Computed values

* Cr2 Hf1 N4 W1 [P3m1], biaxial ε_∥ = -2%, (0001) plane: r2SCAN meta-GGA (remark: doubtful) cell volume per atom 9.3 Å3/atom